Computed values

Q: What does B2GP-PLYP-D3(BJ)//ωB97X-D3(BJ) give for the gas-phase dissociative ionization e⁻ + Sc(iPr)Cl2 → Sc(iPr)Cl + Cl⁺ + 2 e⁻ (remark: not checked against measurements)?
A: The 0 K thermochemical threshold energy is 18.28 eV.

Q: What does PBE0-D3(BJ)//ωB97X-D3(BJ) give for the gas-phase dissociative ionization e⁻ + Co(CO)2(NO)(SMe2) → Co(CO)2(SMe2) + NO⁺ + 2 e⁻ (remark: not checked against measurements)?
A: The 0 K thermochemical threshold energy is 11.45 eV.

Q: What does B2GP-PLYP-D3(BJ)//ωB97X-D3(BJ) give for the gas-phase dissociative electron attachment e⁻ + AsH(OiPr)2 → As(OiPr)2 + H⁻ (remark: not checked against measurements)?
A: The 0 K thermochemical threshold energy is 2.31 eV.

Q: What does PBE0-D3(BJ)//ωB97X-D3(BJ) give for the gas-phase ion-pair formation e⁻ + LaH(OiPr)2 → La(OiPr)2⁺ + H⁻ + e⁻ (remark: not checked against measurements)?
A: The 0 K thermochemical threshold energy is 6.78 eV.

Q: What does ωB97M-V//ωB97X-D3(BJ) give for the gas-phase dissociative ionization e⁻ + Hf(NMe2)2(NEtMe) → Hf(NMe2)(NEtMe) + NMe2⁺ (rearranged) + 2 e⁻ (remark: not checked against measurements)?
A: The 0 K thermochemical threshold energy is 9.50 eV.

Task: estimate the CCSD(T)//ωB97X-D3(BJ) result for electron-attachment-induced ligand dissociation of gaseous AlF₃(py) into AlF₃⁻ and py (py: pyridine) (remark: not checked against measurements).
Answer: 0 K thermochemical threshold energy 0.92 eV

Q: What does B2GP-PLYP-D3(BJ)//ωB97X-D3(BJ) give for the gas-phase ion-pair formation e⁻ + Y(NH2)(OEt)2 → Y(NH2)(OEt)⁺ + OEt⁻ + e⁻ (remark: not checked against measurements)?
A: The 0 K thermochemical threshold energy is 8.65 eV.

Q: What does r2SCAN-D4//ωB97X-D3(BJ) give for the gas-phase dissociative ionization e⁻ + SiH3(SMe) → SiH3 + SMe⁺ (rearranged) + 2 e⁻ (remark: not checked against measurements)?
A: The 0 K thermochemical threshold energy is 11.37 eV.

Q: What does B2GP-PLYP-D3(BJ)//ωB97X-D3(BJ) give for the gas-phase ion-pair formation e⁻ + Nb(CF3)Cl4 → NbCl4⁺ + CF3⁻ + e⁻ (remark: not checked against measurements)?
A: The 0 K thermochemical threshold energy is 7.51 eV.

Q: What does PBE0-D3(BJ)//ωB97X-D3(BJ) give for the gas-phase dissociative ionization e⁻ + Ti(tBu)(OMe)3 → Ti(OMe)3 + tBu⁺ + 2 e⁻ (remark: not checked against measurements)?
A: The 0 K thermochemical threshold energy is 8.68 eV.

Task: estimate the ωB97M-V//ωB97X-D3(BJ) result for the gas-phase dissociative electron attachment e⁻ + Sc(tBu)Cl2 → Sc(tBu)Cl⁻ (rearranged) + Cl (remark: not checked against measurements).
Answer: 0 K thermochemical threshold energy 4.45 eV

Task: estimate the CCSD(T)//ωB97X-D3(BJ) result for the gas-phase dissociative electron attachment e⁻ + ScH(iPr)2 → Sc(iPr)2⁻ (rearranged) + H (remark: not checked against measurements; spin-contaminated).
Answer: 0 K thermochemical threshold energy 2.39 eV

Task: estimate the B2GP-PLYP-D3(BJ)//ωB97X-D3(BJ) result for the gas-phase ion-pair formation e⁻ + Cu(nacnac)(SMe2) → Cu(SMe2)⁻ (as loosely held pieces) + nacnac⁺ (rearranged) + e⁻ (nacnac: N,N'-dimethyl-2,4-pentanediiminato) (remark: not checked against measurements; a ground state's spin is unsure).
Answer: 0 K thermochemical threshold energy 7.81 eV

Q: What does CCSD(T)//ωB97X-D3(BJ) give for the gas-phase dissociative ionization e⁻ + Rh(acac) → Rh + acac⁺ (rearranged) + 2 e⁻ (acac: acetylacetonato) (remark: not checked against measurements; a ground state's spin is unsure; an atom's spin-orbit lowering may be too small)?
A: The 0 K thermochemical threshold energy is 11.72 eV.

Task: estimate the CCSD(T)//ωB97X-D3(BJ) result for electron attachment to an isolated WF₄(OH) molecule with dissociation into neutral WF₄ and the OH⁻ anion (remark: not checked against measurements).
Answer: 0 K thermochemical threshold energy 2.12 eV

Task: estimate the ωB97M-V//ωB97X-D3(BJ) result for the gas-phase dissociative ionization e⁻ + Co(NH2)(cod) → Co(NH2) + cod⁺ + 2 e⁻ (cod: 1,5-cyclooctadiene) (remark: not checked against measurements; spin-contaminated).
Answer: 0 K thermochemical threshold energy 10.38 eV